Rb2NbCl4Br2 [I4/mmm]; TPSS; density of states N(E) averaged over approximately EF ± 0.4 eV 0.797 states/eV per atom
tantalum disilicide [P3_212, no. 153], Mn substitutional on Ta, on 1 of 9 sublattice sites; r²SCAN+rVV10; density of states N(E) averaged over approximately EF ± 0.4 eV 0.286 states/eV per atom
Sn3Ge2Se10 [P-3m1, no. 164]; HISS; density of states N(E) averaged over approximately EF ± 0.4 eV 0.140 states/eV per atom
Rh2CdO4 [Fd-3m, no. 227], neutral Rh on the Cd site, 28-atom supercell; HSE06; calculated max. energy gap near EF 2.064 eV; calculated energy separation between the highest filled and lowest empty states 2.064 eV; total magnetization of the cell 3 μ_B; largest local magnetic moment (spin contribution) 1.871 μ_B